Computed values

m-hafnium oxide, nitrogen–tin defect pair (N_O–Sn_Hf) by DFT-r2SCAN => (2+/4+) thermodynamic transition level above the valence band edge 0.34 eV, (+/2+) thermodynamic transition level above the valence band edge 0.97 eV, (-/+) thermodynamic transition level above the valence band edge 0.91 eV
CdS (P63mc), Ag on Cd's site, site 2b at 1/3 2/3 0.25 by DFT-HSE06 (remark: further charges may be stable) => (-/0) thermodynamic transition level above the valence band edge 0.65 eV, (-/0) thermodynamic transition level below the conduction band edge 1.54 eV